Simulation summary

loss of an H atom from surface-bound Mo((CH<sub>3</sub>)<sub>3</sub>CN)2(N(CH<sub>3</sub>)<sub>2</sub>)2, leaving Mo((CH<sub>3</sub>)<sub>3</sub>CN)2(CH<sub>3</sub>NCH<sub>2</sub>)(N(CH<sub>3</sub>)<sub>2</sub>)* and H* on Mo(321) with a 7.8 O/nm² precoverage, 1.67 nm² cell by RPBE//rev-vdW-DF2 (remark: the layer rearranges into a higher form than its reference, and a lower one may exist) => energy of the transition state relative to the gas-phase reactant 2.51 eV